crystal, system, theory, heat-carrier mean free path (median) [nm], median group speed of heat-conducting phonon modes [km/s], median relaxation time τ of the heat carriers [ps]
chalcopyrite CuGaS2, at 600 K, r²SCAN, 90, 2.8, 33